Crystal; Space group; System; Theory; Remark; Result
Ge(100)-(2×1), with one H on each dimer atom; -; "band of the rock of CH3 bonded to C (the 2nd highest in wavenumber of 4 such; 3 modes per cell) at the reacting site after the step Ge-H* + Hf(NEtMe)4 → Ge-Hf(NEtMe)3* + HNEtMe, 1.3 nm² cell"; r2SCAN+rVV10; the product may have lower forms; "ω_harm (lowest mode of the band) 897 cm^-1; harmonic wavenumber of the highest mode in the band 907 cm^-1"
clean Pt(111); -; "reaction [C2H3O2]* + HfCl4 → Cl* + [C2H3O2]HfCl3* at a full inhibitor layer of acetic acid (bound by AcOH → C2H3O2* + ½ H2; 7.2 per nm²), 1.67 nm² cell"; r2SCAN+rVV10; "an inhibitor lifts off the surface, over an unknown barrier; an unconfirmed saddle; includes a rearrangement of the surface"; "Bader charge on the reacting Pt atom in the transition state 0.06 e; Bader charge on the reacting O atom in the transition state -1.25 e; Bader charge on the reacting Hf atom in the transition state 2.56 e; Bader charge on the reacting Cl atom in the transition state -0.38 e"
baddeleyite-type HfO2; -; complex formed by a N dopant on an O site and a N dopant on an O site, charge +2, at a 3-fold site of O, C1 symmetry, local vibrational mode: the only one, mainly a stretch of N-N; RPBE at r2SCAN's lattice; "its lab check passed, but had no case like this; the ground state's spin is unsure"; ω_harm 1419 cm^-1
low-density a-InGaZnO4 containing one V_O, ρ = 5.24 g cm⁻³; -; 168-atom sample no. 8; HSE06 (relaxed in HSE06) + transition-state theory with r2SCAN prefactors; "a learned potential made the glass; not checked against measurements"; "activation energy E_a for diffusion of the defect with charge +2 between 100 and 400 °C 1.71 eV; base-10 logarithm of the diffusivity prefactor D_0 in cm²/s in the +2 charge state, 100–400 °C -1.0"
gas-phase dissociative electron attachment e⁻ + W(O)Me → WMe + O⁻; -; -; ωB97M-V//ωB97X-D3(BJ); not checked against measurements; thermochemical reaction threshold ΔE(0 K) 5.80 eV
c-In2O3; -; Ge dopant on an In site, in its lowest form at each charge; DFT-HSE06; not checked against measurements; "defect relaxation volume in charge state +1 at E_F = E_VBM -10.4 Å³; V_rel (q = +1, E_F = CBM) -4.5 Å³; biaxial strain coefficient of the formation energy ((001) plane, tensile strain positive) in charge state +1, Fermi energy at the valence-band maximum 114 meV/%; strain derivative of the defect formation energy for uniaxial stress along [110] (tensile strain positive), charge state +1, E_F at the VBM, minimum over defect orientations 19 meV/%; maximum strain derivative of the defect formation energy over orientations, uniaxial tension along [110], charge state +1, Fermi level at the VBM 58 meV/%"
HBr-adsorbed AlN(10-10) (surface density 9.7 HBr nm⁻², no preadsorbed species); -; 0.93 nm² cell; r2SCAN+rVV10; "a rebuilt layer, which a real surface needn't reach; from a provisional projection"; "initial-state average ICOHP of the back bonds to Al left unbroken, for surface N that gains 1 added H neighbors -6.43 eV; average N-Al back-bond ICOHP after surface modification (unbroken bonds, surface N with 1 added H) -5.63 eV"
tBuOH adsorbed on bare Co(0001); -; coverage 1.19 per nm², intact; r2SCAN+rVV10; -; "sum of the net atomic Bader charges over the adsorbate -0.01 e; work function change upon adsorption -1.35 eV; absolute Hirshfeld spin moment of the adsorbate 0.04 Bohr magnetons"
the reaction (CH3)3CNH* → (CH3)3CN* + H* on Mo(111); -; -; harmonic transition-state theory on RPBE//rev-vdW-DF2; -; "log10(k_1/s⁻¹), forward step, T = 200 °C 4.3; log10(k_1/s⁻¹), forward step, T = 300 °C 5.9; log10(k_1/s⁻¹), forward step, T = 400 °C 7.1; log10 of the reverse reaction rate per site in s⁻¹ at unit coverages and 300 °C 5.5"
elementary step Ir(CH2CHCH2)(CO)3* + * → Ir(CH2CHCH2)(CO)2* + CO* on Ir(111); -; -; harmonic transition-state theory on RPBE//rev-vdW-DF2; "a bond is so stretched that an adsorbate may be little more than its pieces; a ligand is bound by another atom than usual; it probably has a faster way to split"; "log10(k_1/s⁻¹), forward step, T = 200 °C 13.0; log10(k_1/s⁻¹), forward step, T = 300 °C 13.1; log10(k_1/s⁻¹), forward step, T = 400 °C 13.1"
parallel bilayer of HfS2 on H-MoTe2 midway between AbA BcA and AbA CaB stacking; -; sites lettered from the bottom, anions in capitals, strained to a common lattice; rev-vdW-DF2 in Quantum ESPRESSO on VASP's geometries; "not checked against measurements; rough, as the gap is nearly or fully closed; sensitive to the choice of valence shells"; relative energy vs. AbA BcA stacking 27.09 meV per unit cell
pair of neutral Ne and Zr atoms in vacuum; -; lowest electronic state found, classical scattering by the repulsive part of the potential, by centre-of-mass energy; scalar-relativistic Hartree-Fock; not checked against measurements; "momentum-transfer cross section at 100 eV 3.12 Å²; momentum-transfer cross section at 300 eV 1.78 Å²; momentum-transfer cross section at 1000 eV 0.899 Å²; momentum-transfer cross section at 3000 eV 0.408 Å²"
4H-SiC; P63mc; O on C's site, in its lowest form at each charge; DFT-HSE06; not checked against measurements; "lowest eigenvalue of the elastic dipole tensor in charge state +2, with the Fermi level at the VBM (positive for lattice expansion) -8.3 eV; intermediate principal component of the defect elastic dipole in charge state +2, Fermi energy at the valence-band maximum, positive for a defect that expands the host 1.0 eV; maximum eigenvalue of the elastic dipole tensor P_ij for q = +2 and E_F = E_VBM (positive = expansive) 1.0 eV"
gaseous SbH2(vinyl); -; name: dihydrido(vinyl)antimony; ωB97X-D3(BJ); -; "ZPVE 1.527 eV; lowest normal-mode frequency (harmonic) 113 cm^-1; maximum harmonic vibrational wavenumber 3218 cm^-1"
wurtzite ZnO; P63mc; As on Zn's site, charge +2, spin 1/2, about C3v symmetry, nucleus: Zn with 4 O at 1.96 to 1.99 Å, 5.63 Å from the atom with the most spin, mean of 3 alike; r2SCAN on HSE06 geometries; "this charge is never the stable one; the isotropic part lacks core polarization"; "⁶⁷Zn Fermi contact parameter a 1.04 MHz; ⁶⁷Zn anisotropic hyperfine constant b (A∥ = a + 2b) 0.09 MHz"
polar orthorhombic (Pca2_1) Hf0.5Zr0.5O2, La on 6.25% of cation sites, Ga on 6.25% of cation sites, compensating O vacancies on 3.12% of O sites; -; stress-free, one quasi-random Hf14Zr14La2Ga2O62 cell, uniform polarization reversal through the tetragonal structure; HSE06 on r2SCAN+rVV10 geometries; "not checked against measurements; the tetragonal structure is distorted; the reversed state isn't stable"; barrier to reach the tetragonal phase 19.8 meV per formula unit
LiSr2Ge3; Fmmm; r2SCAN structure, axes a < b < c; r2SCAN+SOC + Boltzmann transport with a constant relaxation time; "the same calculation in r2SCAN missed its lab check on Hall coefficients for a constant mean free path; the mean Hall coefficient's sign depends on the scattering that is assumed; so anisotropic that a polycrystal's value can lie far from the mean"; "295 K ordinary Hall coeff. (low field, B along a, − for electrons, + for holes) -3.87 ×10⁻¹⁰ m³/C; low-field ordinary Hall constant at 295 K for a field applied along the b direction (positive if hole-like) -18.8 ×10⁻¹⁰ m³/C; low-field ordinary Hall coeff. (295 K, B ∥ c, n-type negative) 62.0 ×10⁻¹⁰ m³/C; ordinary ⟨R_H⟩ (295 K, B → 0, orientation average) 13.1 ×10⁻¹⁰ m³/C"
Ca2Pt2Cd intermetallic; Immm, no. 71; r2SCAN structure, axes a < b < c; HSE06 + Boltzmann transport with a constant mean free path; the same calculation in r2SCAN missed its lab check; "295 K ordinary Hall coeff. (low field, B along a, − for electrons, + for holes) -0.991 ×10⁻¹⁰ m³/C; low-field ordinary Hall constant at 295 K for a field applied along the b direction (positive if hole-like) -2.21 ×10⁻¹⁰ m³/C; low-field ordinary Hall coeff. (295 K, B ∥ c, n-type negative) -1.35 ×10⁻¹⁰ m³/C; ordinary ⟨R_H⟩ (295 K, B → 0, orientation average) -1.52 ×10⁻¹⁰ m³/C"
amorphous Ga2O3 with one O atom replaced by N; -; at an O site originally bonded to Ga at 1.84 Å, Ga at 1.84 Å, Ga at 1.91 Å, Fermi level at the conduction band minimum, against ½N2 and ½O2; DFT-r2SCAN; "a learned potential made the glass; not checked against measurements, and a related check on crystals missed; a single hole may be bound too weakly; one site in one model; may include the glass's own relaxation"; formation energy of the defect in the 0 charge state 4.16 eV
gas-phase dissociation Rh(Me-amd) → Rh + Me-amd; -; Me-amd: N,N'-dimethylacetamidinato; r2SCAN-D4//ωB97X-D3(BJ); "not checked against measurements; a ground state's spin is unsure; an atom's spin-orbit lowering may be too small"; D_0 2.81 eV
bare RuAl (110) substrate; -; B atom (bonded to 3 F, and to 2 Ru of the surface) of intact adsorbed BF3, coverage 1.00 per nm²; RPBE ΔSCF on r2SCAN+rVV10 geometries; its lab check passed, but had no case like this; B 1s core-level binding energy (CLBE, Fermi-level reference, aligned to one measured peak) 192.97 eV
tetragonal (P42/nmc) ZrO2 with Ce on 12.5% of the cation sites; -; clamped to the polar phase's (111) plane at 0% biaxial strain, in its own lowest orientation, one quasi-random Zr28Ce4O64 cell; DFT (LDA); the same calculation in r2SCAN+rVV10 missed its lab check; "ε_r^S (static, mean) 39.6; out-of-plane static permittivity at fixed strain, fourfold axis about 55° from the film normal 38.1; minimum principal static dielectric constant (clamped, constant strain) 23.1; intermediate principal value of the clamped static dielectric tensor 46.1; largest principal static dielectric constant at fixed strain 49.6"
the gas-phase dissociation BH3(NH3) → BH2(NH3) + H; -; -; r2SCAN-D4//ωB97X-D3(BJ); not checked against measurements; D_0 4.11 eV
gas-phase protolysis Ni(acac)2 + CH3OH → Ni(CH3O)(acac) + Hacac; -; Hacac: acetylacetone (enol), acac: acetylacetonate; collision-limit rate theory on PW6B95-D3(BJ)//ωB97X-D3(BJ); "the same calculation in ωB97M-V missed its lab check on rates; no saddle was found, and the real rate may be far lower; a ground state's spin is unsure"; "log10 of an upper bound on the high-pressure-limit rate coefficient in cm³ molecule⁻¹ s⁻¹ at 100 °C -22.3; log10 of an upper bound on the high-pressure-limit rate coefficient in cm³ molecule⁻¹ s⁻¹ at 200 °C -19.3; log10 of an upper bound on the high-pressure-limit rate coefficient in cm³ molecule⁻¹ s⁻¹ at 300 °C -17.3; log10 of an upper bound on the high-pressure-limit rate coefficient in cm³ molecule⁻¹ s⁻¹ at 400 °C -15.9"
TaC; Fm-3m; randomly placed Ta vacancies, 12.0 per 100 lattice sites, or 24% of the Ta sites; r2SCAN on PBEsol geometries; some light atoms bonded to each other; "approximate Ta share of the projected DOS at the Fermi level 61 %; approximate C share of the projected DOS at the Fermi level 39 %"
Ta in place of Hf paired with N in place of O at the 180° domain wall on (010) in polar orthorhombic (Pca21) Hf0.5Zr0.5O2; -; with the tetragonal pattern reversed and the polar layers in register, which is locally Pbca, cations ordered in planes that alternate along c, charge 0, defect at (0, 0, 0) and (0.25, -0.25, 0.25) of the non-polar parent's cell, 3-fold O site, one defect per 53 Å² of wall; PBEsol on r2SCAN+rVV10 geometries; not checked against measurements; "binding energy between defect and domain wall, E_b > 0 for attraction 0.080 eV; absolute difference in defect energy between the two domains 0.000 eV"
Si; -; As interstitial, net spin 1 μB at charge 0 and 0 μB at charge -1; DD-r2SCAN; "other motions may carry the capture; one vibration describes it poorly; such barriers missed their lab check, and real ones can be far lower"; "E_b (Marcus), electron capture, q = 0 0.14 eV; Marcus barrier for hole capture in charge state -1 0.85 eV"
wurtzite ZnO with Mg on 33.3% of the cation sites; -; (0001) film at -1% biaxial strain, one quasi-random Zn32Mg16O48 cell, single domain; DFT-PBEsol; not checked against measurements; "piezoelectric stress constant e33 1.23 C/m2; piezoelectric stress constant e31 -0.69 C/m2; piezoelectric stress constant e15 -0.51 C/m2; effective thin-film piezoelectric coefficient e31,f -1.30 C/m2"
Si dangling bond (backed by three O) with added NH2 near the interface of SiO2 on the polar faces of 4H-SiC; -; 4.6 Å into the amorphous SiO2 from interface 1, the Si face, (0001), of 4H-SiC against SiO2; DFT-HSE06; "one site in one model; shallow levels aren't counted; a lower structure may be missing"; stable charge state q for all Fermi levels in the 4H-SiC gap 0.00 e
gallium zinc oxide (amorphous, 1 Ga per 5 Zn); -; "O atom (bonded to 4 Zn; 3.87 Å from the defect) at an O vacancy holding two H (charge +2; as one H on metal and a hydroxyl; the missing O was bonded to 2 Ga and 1 Zn; nearest metals Ga at 1.4 Å, Zn at 1.9 Å, Ga at 2.3 Å, Zn at 3.6 Å and Zn at 3.6 Å)"; LAK on r2SCAN geometries; "such values missed their lab check; a learned potential made the glass; includes a lasting rearrangement of the glass"; ¹⁷O quadrupolar coupling constant C_Q 3.13 MHz
Si* on Pd(100); -; 1.6 Si atoms/nm², most stable site; rev-vdW-DF2; -; "Si vibrational frequency (lowest of three modes, frozen lattice) 206 cm^-1; second lowest of the three Si normal-mode frequencies in a rigid host 361 cm^-1; ν_max(Si) (highest of 3 modes, fixed host) 361 cm^-1"
gas-phase atomization of SeO to Se + O; -; -; CCSD(T)//ωB97X-D3(BJ); not checked against measurements; D_0 4.29 eV